Calculated properties

Formula & System & Functional & Remark & Smallest bonded Al–O distance [Å] & d$_{max}$(Al–O) [Å] & Al(surface)-C(adsorbate) bond distance [Å] \\
\hline
pristine α-Al$_2$O$_3$(0001) & surface Al atom (bonded to 3 O, and to C of the adsorbate; 0.6 Å above the adsorbate-free surface's top heavy atom; one of 2 alike) beside reacted AlMe3 (split into CH3Al (on O) and 2 × CH3 (on Al)), coverage 0.73 × 10¹⁴ cm⁻² & r2SCAN+rVV10 & other products may be lower & 1.73 & 1.88 & 1.95 \\